DFT results

| Compound | Space group | Functional | Result | measured |
|---|---|---|---|---|
| α-calcium chromite | - | r²SCAN+U | formation energy -2.70 eV per atom | CaCr2O4 (phase not stated): formation enthalpy -1830 kJ/mol (298 K) |
| orthorhombic MnInSn2Se5 | Cmc21 | r²SCAN+rVV10 | shear modulus 12.6 GPa; Young's modulus 32.1 GPa; Poisson ratio 0.28; density 5.60 g/cm³; hydrostatic bulk modulus 20.9 GPa; universal anisotropy index 0.86 | - |